| Crystal | Symmetry | Case | Functional | Remark | Result |
|---|---|---|---|---|---|
| WCr3O12 | Pm | - | r²SCAN+rVV10 | - | hole mass (harmonic mean over directions) 2.307 m_e |
| VHfCa₂O₆ | P4/mmm | lattice parameters set to Ca₂TiVO₆ values | DFT (PBEsol) | doubtful | magnetic moment 0.07 μB per atom |